First-principles data

crystal & system & theory & remark & E_3 + E_3 − E$_N$ (adsorbed clusters, N the total number of atoms) [eV] \\
\hline
Ni_6/θ-TaN(0001):NH (1 ML, on the next N sites) & lowest form found, unreacted with the surface & r2SCAN+rVV10 & this method missed its lab check; a lower flat form between the capping groups may have been missed; a larger cell may hold a lower, longer shape; rests on an intact structure that is metastable against reacting with the surface; the program warned about an electronic state; the slab's magnetism may be an artefact; a cluster changed between flat and heaped in this method; an idealized termination & -1.20 \\
6-atom rhodium cluster on the α-cristobalite SiO$_2$(101) surface functionalized with 4.9 NH$_2$ groups per nm² & lowest form found, unreacted with the surface & rev-vdW-DF2 & the same calculation in r2SCAN+rVV10 missed its lab check; may include a change of the surface itself; rests on an intact structure that is metastable against reacting with the surface; the surface is metastable, as it has a lower form & 3.13 \\